First-principles data

HSE06 gives AlHgScZn [F-43m, no. 216] (remark: without LO-TO splitting) a highest optical phonon frequency at Γ of 195 1/cm.